* Cs2CuMnI2Cl4 [Fmmm]: LDA+U (remark: doubtful: it includes the strain energy of another functional's geometry) mixing enthalpy with respect to I4/mmm Cs₂CuMnCl₆ and I4/mmm Cs₂CuMnI₆ 28.95 meV per atom